Calculated properties

| Compound | Space group | Case | Method | Remark | Result | experiment |
|---|---|---|---|---|---|---|
| ordered Cd₀.₁Zn₀.₉ | Amm2 | at 7.5 gigapascals | DFT (r2SCAN) | - | longest distance from Cd to its first shell of neighbours 2.878 Å; change in volume -6.959 % | - |
| tetragonal zirconia | - | ε_[100] = -1%, uniaxial | DFT-PBEsol | - | static dielectric constant 50.8 | unstrained ZrO2 (tetragonal, P42/nmc): static permittivity 26 (ceramic, 298 K, at 100 kHz) |
| hcp zinc | - | at 6 gigapascals | SCAN | - | density of states within about 0.2 eV of the Fermi level 0.160 states/eV per atom; mean Fermi velocity 15.21 10⁵ m/s | - |
| Au₂PdSn | Fm-3m | - | rSCAN | - | calculated band gap 0.00 eV | - |
| ordered AlP₀.₅As₀.₅ | R3m | +1.2% (0001) biaxial strain | DFT-PBEsol | - | volume 22.0 Å³/atom | - |
| MgZnO2 | R-3m | -2.4% biaxial strain in the (0001) plane, other dimensions held | DFT-PBE | - | mean distance to the nearest neighbour 2.099 Å; shortest distance from O to its first shell of neighbours 2.085 Å; longest distance from O to its first shell of neighbours 2.140 Å | - |
| DyPtBi | F-43m | - | DFT (r2SCAN) | - | bulk modulus 76 GPa | - |
| LuGaO3 | P3m1 | -1.2% biaxial strain in the (0001) plane | DFT-PBEsol | without LO-TO splitting | highest zone-center phonon 692 cm-1 | - |